Simulation summary

Crystal, Symmetry, Functional, Result
LaPd4CuZn2, R-3m, r2SCAN meta-GGA, shortest Pd–Cu bond length 2.52 angstrom; shortest Pd–Zn bond length 2.58 angstrom; shortest La–Pd bond length 3.04 angstrom
YBi2RuO8, Cmmm, r2SCAN meta-GGA, shortest Ru–O bond length 1.96 angstrom; shortest Bi–O bond length 2.17 angstrom; shortest Y–O bond length 2.22 angstrom
Th2PuS3, C2/m, r2SCAN meta-GGA, shortest Pu–S bond length 2.81 angstrom; shortest Th–S bond length 2.84 angstrom
La2CuAl, P21/m, r2SCAN meta-GGA, shortest Cu–Al bond length 2.40 angstrom; shortest La–Cu bond length 2.81 angstrom
NaCaScCl6, P-31c, r2SCAN+rVV10, shortest Sc–Cl bond length 2.49 angstrom; shortest Ca–Cl bond length 2.72 angstrom; shortest Na–Cl bond length 2.81 angstrom
Y4Ru2CuZn, R-3m, r2SCAN meta-GGA, shortest Y–Cu bond length 2.95 angstrom; shortest Y–Ru bond length 2.97 angstrom; shortest Y–Zn bond length 3.00 angstrom
NbRuTe2, P21/c, r2SCAN+rVV10, nearest-neighbour Ru–Ru distance 2.55 angstrom; shortest Ru–Te bond length 2.61 angstrom; shortest Ru–Nb bond length 2.66 angstrom
Li4CrNbO6, C2, r2SCAN+U, shortest Cr–O bond length 1.99 angstrom; shortest Nb–O bond length 1.99 angstrom; shortest Li–O bond length 2.05 angstrom
Pd6ZnAl, Cmmm, r2SCAN meta-GGA, shortest Pd–Al bond length 2.52 angstrom; shortest Pd–Zn bond length 2.54 angstrom
ThP7, P212121, r2SCAN meta-GGA, nearest-neighbour P–P distance 2.19 angstrom; shortest Th–P bond length 2.96 angstrom
C6H10Cu4I4N8S2, P-1, r2SCAN+rVV10, shortest C–H bond length 1.09 angstrom; nearest-neighbour N–N distance 1.30 angstrom; shortest C–N bond length 1.33 angstrom; shortest C–S bond length 1.73 angstrom; shortest Cu–N bond length 2.01 angstrom; shortest Cu–I bond length 2.59 angstrom
Ba2InN, Cmcm, r2SCAN+rVV10, shortest Ba–N bond length 2.65 angstrom; nearest-neighbour In–In distance 3.23 angstrom
C12H17NS2, P21, r2SCAN+rVV10, shortest H–N bond length 1.02 angstrom; shortest C–H bond length 1.08 angstrom; nearest-neighbour C–C distance 1.39 angstrom; shortest C–S bond length 1.82 angstrom
C8H6BCl2N, P-1, r2SCAN+rVV10, shortest C–H bond length 1.08 angstrom; nearest-neighbour C–C distance 1.36 angstrom; shortest C–N bond length 1.38 angstrom; shortest B–N bond length 1.47 angstrom; shortest C–Cl bond length 1.75 angstrom
RbIn2NpCl6, R3, r2SCAN+U, shortest Np–Cl bond length 2.73 angstrom; shortest In–Cl bond length 3.01 angstrom; shortest Rb–Cl bond length 3.21 angstrom
Sc4Hf3NbN8, R-3m, r2SCAN meta-GGA, shortest Hf–N bond length 2.23 angstrom; shortest Nb–N bond length 2.25 angstrom; shortest Sc–N bond length 2.25 angstrom
RbAg2MnBr8, P-1, r2SCAN+U+rVV10, shortest Ag–Br bond length 2.54 angstrom; shortest Mn–Br bond length 2.60 angstrom; shortest Rb–Br bond length 3.55 angstrom
Zr3NiAu2Al3, P-62m, r2SCAN meta-GGA, shortest Ni–Al bond length 2.57 angstrom; shortest Au–Al bond length 2.63 angstrom; shortest Zr–Ni bond length 2.68 angstrom
La2Pd3Zn2, Cmcm, r2SCAN meta-GGA, shortest Pd–Zn bond length 2.59 angstrom; shortest La–Pd bond length 3.02 angstrom
K3LiNiO4, C2/c, r2SCAN+U, shortest Ni–O bond length 1.80 angstrom; shortest Li–O bond length 1.88 angstrom; shortest K–O bond length 2.65 angstrom
CsAuCl4, C2/c, r2SCAN+rVV10, shortest Au–Cl bond length 2.29 angstrom; shortest Cs–Cl bond length 3.50 angstrom
Cs2RbLaBr6, P21/c, r2SCAN+rVV10, shortest La–Br bond length 2.92 angstrom; shortest Rb–Br bond length 3.29 angstrom; shortest Cs–Br bond length 3.59 angstrom
Tl4CdU3O12, Im-3m, r2SCAN meta-GGA, shortest U–O bond length 1.96 angstrom; shortest Cd–O bond length 2.36 angstrom; shortest Tl–O bond length 3.05 angstrom
Y2RhIn8, P4/mmm, r2SCAN meta-GGA, shortest Rh–In bond length 2.74 angstrom; nearest-neighbour In–In distance 2.96 angstrom; shortest Y–In bond length 3.23 angstrom